First-principles data

DFT (r2SCAN) gives ZrCo2P2 in P-3m1 an atomic volume of 13.9 Å^3/atom.